* BaRuIrGe₂ (#119): r2SCAN meta-GGA mean interband ε″ (800–2500 nm) 14